Calculated properties

defect complex V_O + 2 H near the heterointerface of an amorphous La₂O₃ film on amorphous SiO₂, 1.8 Å into the amorphous La2O3 from interface 1 / HISS (remark: one site in one model; shallow levels aren't counted; the passivant doesn't stay bonded at the defect; the defect moves or rebonds away from this site; includes a wider rearrangement of the stack; a stable charge may be missing; its depth differs with its charge) / thermodynamically stable charge state with EF at the valence band maximum of amorphous La₂O₃: 4 e / stable defect charge for the Fermi level at the bottom of the conduction band of amorphous La₂O₃: 0.00 e